Crystal & Symmetry & Method & Remark & Result \\
\hline
In2GaAl3P6 (indium gallium aluminum phosphide) & P3m1 & SOGGA & - & direction-averaged hole mass mh (harmonic mean) 0.321 m_0 \\
Mg4SiGeO8 & F-43m & HLE16 & doubtful & direction-averaged hole mass mh (harmonic mean) 3.030 m_0 \\
LuGaSe2 (lutetium gallium selenide) & R-3m & r2SCAN meta-GGA & - & direction-averaged hole mass mh (harmonic mean) 0.203 m_0 \\
Mg3CdZn2Se6 & P3m1 & DFT-LDA & - & direction-averaged hole mass mh (harmonic mean) 0.384 m_0 \\
KBaAs & F-43m & DFT (PBEsol) & doubtful & direction-averaged hole mass mh (harmonic mean) 1.141 m_0 \\
LiIrS2 & P63/mmc & DFT (PBEsol) & - & direction-averaged hole mass mh (harmonic mean) 1.136 m_0 \\
Na2CaSnBr6 & R3 & DFT (PBEsol) & - & direction-averaged hole mass mh (harmonic mean) 3.910 m_0; Hill-averaged shear modulus GH 7.34 GPa; polycrystalline Young's modulus (Hill) 19.80 GPa; stiffness matrix element C11 30.29 GPa; stiffness matrix element C12 17.17 GPa \\
NaKO (sodium potassium oxide) & R3m & TASK & doubtful & direction-averaged hole mass mh (harmonic mean) 5.227 m_0 \\